a V_O centre in the near-interface region of the SiO2/4H-SiC(1-100) system (a-SiO2 side, 2.6 Å from interface 2, site with 2 Si nearest neighbors) was studied in HISS (remark: one site in one model; shallow levels aren't counted), where its stable charge state at the VBM of 4H-SiC equals 2 e and its stable charge state at the CBM of 4H-SiC equals 0.00 e.